Calculations on Ta3Nb3Pt2 (Pmm2) with DFT-LDA yield a volume of 17 Å^3/atom. Calculations on YGaN2 (P-4m2) with AM05 yield a lowest zone-center optical phonon frequency (negative if imaginary) of 158.6 1/cm. With r2SCAN+SOC, we obtain for Ga2 Mn1 O2 S2 (C2) (remark: not the ground state) a magnetic moment per atom of 0.7 Bohr magnetons per atom. With HSE06+D3(BJ), we obtain for S3 Te1 Ti2 (P3m1) a calculated band gap of 0.0 eV.